Simulation summary

We ran GGA-PBE on tetragonal MgRhGe3 in I4mm (remark: doubtful: it includes the strain energy of another functional's geometry) and found that its formation energy is -0.2 eV/atom.

We ran WC on trigonal ScInGa2O6 in P3m1 and found that its electron effective mass m* is 0.24 m_e.

We ran GGA-PBE on TaNbCN in Pmm2 and found that its volume per atom is 11 Å³/atom.

When trigonal WMoS2Se2 in P3m1 (biaxial ε_∥ = -1.5%, (0001) plane) is calculated with r2SCAN+D3(BJ), the E_strained − E_unstrained is 7.379 meV atom⁻¹ and the average in-plane stress (tensile positive) is -4.221 GPa.